Simulation summary

BiCu2O4 (space group I41/a), (211) surface, slab: large
functional: learned potential, on a structure that it relaxed and DFT didn't
adsorption energy of H by a learned potential, on a structure that it relaxed and DFT didn't: -2.18 eV
adsorption energy of CH3 by a learned potential, on a structure that it relaxed and DFT didn't: -0.95 eV
adsorption energy of H less that of CH3 by a learned potential, on a structure that it relaxed and DFT didn't: -1.24 eV

monoclinic Zn₂MgTe₃ (space group Cc)
functional: vdW-DF3-opt2
volume: 30 Å³ per atom

trigonal SrLi₂Se₂ (space group P3̄m1)
functional: DFT (r2SCAN)
net magnetic moment: 0.0 μB per atom

tetragonal AlPt₇Ca₂As₃ (space group I4̄m2)
functional: DFT (r2SCAN)
formation energy: -0.9 eV per atom